Computed values

According to r²SCAN molecular dynamics, one impact of a neutral 5 eV F atom on Br-passivated 2×1 Si(100) surface with each dimer atom capped by a single Br (θ$_i$ = 0°, b = 0.93 Å from Br at +2.1 Å and 0.70 Å from Si at 0 Å relative to the top, T$_{slab}$ = 0 K, depth positive below the host's top atom and negative above) (remark: one trajectory, not a mean) has a substrate kinetic energy E$_k$ at 1.2 fs of 0.00 eV, a substrate kinetic energy E$_k$ at 9.6 fs of 0.00 eV, a substrate kinetic energy E$_k$ at 18 fs of 0.01 eV, a substrate kinetic energy E$_k$ at 26.4 fs of 0.03 eV, a substrate kinetic energy E$_k$ at 30.9 fs of 0.30 eV and a substrate kinetic energy E$_k$ at 38.3 fs of 1.50 eV.
At the r²SCAN molecular dynamics level, one impact of a neutral 50 eV Ar atom on hydroxylated monoclinic HfO2(001), with 7.6 bridging OH per nm², after adding 7.6 HF per nm² (incident along the normal, aimed at a point 0.1 Å from the highest Hf atom, on a line that passes 0.70 Å from F at the top and 1.99 Å from H at the top, slab at 0 K, depths below the host's highest atom, negative above it) (remark: the total energy wasn't well conserved; one trajectory, not a mean) shows a substrate kinetic energy E$_k$ at 26.4 fs of 20.17 eV, a substrate kinetic energy E$_k$ at 41.7 fs of 25.63 eV, a substrate kinetic energy E$_k$ at 66.4 fs of 20.81 eV, a substrate kinetic energy E$_k$ at 91 fs of 19.83 eV, a substrate kinetic energy E$_k$ at 112.7 fs of 19.72 eV and a substrate kinetic energy E$_k$ at 134.3 fs of 18.52 eV.
At the r²SCAN molecular dynamics level, one impact of a neutral 25 eV Ar atom on initially bare TiN(100), after 2.8 exchanges per nm² of N for 3 Cl (incident along the normal, aimed at a point 0.1 Å from the highest Ti atom, on a line that passes 0.10 Å from Ti at the top and 0.09 Å from N 1.9 Å below the top, slab at 0 K, depths below the host's highest atom, negative above it) (remark: one trajectory, not a mean) shows a substrate kinetic energy E$_k$ at 1.2 fs of 0.00 eV, a substrate kinetic energy E$_k$ at 7.1 fs of 0.00 eV, a substrate kinetic energy E$_k$ at 13 fs of 0.00 eV, a substrate kinetic energy E$_k$ at 18.9 fs of 0.01 eV, a substrate kinetic energy E$_k$ at 26.2 fs of 0.94 eV and a substrate kinetic energy E$_k$ at 28.8 fs of 4.15 eV.